{"compound": "Pt10PdAu", "space_group": "C2/m", "method": "PBEsol", "mean Pd–neighbor distance (12 nearest neighbors) [Å]": 2.773, "mean Au–neighbor distance (12 nearest neighbors) [Å]": 2.785}
{"compound": "Pt4Pd5Au3", "space_group": "No. 8", "method": "r2SCAN", "mean Pd–neighbor distance (12 nearest neighbors) [Å]": 2.803, "mean Au–neighbor distance (12 nearest neighbors) [Å]": 2.811}